[DFT-r2SCAN] Hg4HfCl6 (mercury hafnium chloride) (space group C2/m): E_form = -1.20 eV atom⁻¹
[phonons alone in r²SCAN, at 300 K] LiPt intermetallic (space group P-6m2): r2SCAN electron mean free path at 300 K = 25.7 nm
[a fit to the RPA's screening (on r²SCAN's bands)] TlSmSe2 (space group R-3m): screening parameter = 1.19 Å⁻¹
[rev-vdW-DF2] (NO2)H2F2(HF2) (space group C2/m): magnetic moment = 0.00 μ_B/atom
[r²SCAN+rVV10] TlSbPo2 (space group R-3m): E_form = -0.13 eV atom⁻¹
[r²SCAN+rVV10] CsHgSb (cesium mercury antimonide) (space group P-6m2): volume per atom = 39.4 Å³ per atom
[DFT-HSE06] NaAlTe2 (sodium aluminum telluride) (space group I4/mcm): calculated E_g = 2.02 eV
[phonons alone in PBEsol, at 300 K] La2CF (space group P-3m1): electronic mean free path ℓ at T = 300 K = 2.4 nm